Computed values

With PET-OMAD-S (machine-learned potential), we obtain for BaMgAg2Al [F222, no. 22] (F222 site ordering) a bulk modulus K of 45 GPa.
Calculations on GaTaO4 (gallium orthotantalate) [C2/m, no. 12] with PET-OMat-S (machine-learned potential) yield a bulk modulus K of 173 GPa.